Calculated properties

With DFT-r2SCAN, we obtain for a phosphorus atom occupying a sulfur lattice site paired with a vacancy on the sulfur sublattice in 2H-moly disulfide (space group P63/mmc, hexagonal) (2H polytype, at the measured lattice, charge -1) (remark: such values missed their lab check, which had only other elements) a defect-induced change in the 3d binding energy of one molybdenum atom 1.8 Å from the center of the defect (initial-state model, relative to the perfect crystal) of -0.73 eV, an initial-state S 2p BE shift vs. the perfect crystal (avg. of 2 atoms, 2.7 Å from defect center) of -0.41 eV, a molybdenum 3d initial-state core-level shift (CLS) in binding energy with respect to the pristine crystal, for the one atom with the lower value among 2 inequivalent types 2.9 Å from the center of the defect of -0.68 eV, an initial-state chemical shift of the molybdenum 3d binding energy, referenced to the perfect lattice, for the atom with the higher value of 2 distinct kinds lying 2.9 Å from the centre of the defect of -0.47 eV, a sulfur 2p initial-state core-level shift (CLS) in binding energy with respect to the pristine crystal, for the one atom with the lower value among 2 inequivalent types 3.5 Å from the center of the defect of -0.56 eV and an initial-state chemical shift of the sulfur 2p binding energy, referenced to the perfect lattice, for the atom with the higher value of 2 distinct kinds lying 3.5 Å from the centre of the defect of -0.40 eV.